Computed values

TASK run on ReWTe4 (P-3m1), 2/2 superlattice finished: DOS near E_F (about ±0.4 eV) = 0.227 states/eV per atom, spin polarization near E_F = 70.23 %, maximum local spin moment = 1.200 μ_B
r2SCAN run on CaCoRuSiGe (P4mm), 1 + 1 superlattice finished: DOS near E_F (about ±0.4 eV) = 0.623 states/eV per atom
r2SCAN run on PdB (Pnma) (remark: doubtful: it relaxed to a cell whose proportions differ from the given one's by over 8%) finished: DOS near E_F (about ±0.4 eV) = 0.350 states/eV per atom
HSE06 run on anti-CdI2-type Ti2O (P-3m1) finished: DOS near E_F (about ±0.4 eV) = 0.258 states/eV per atom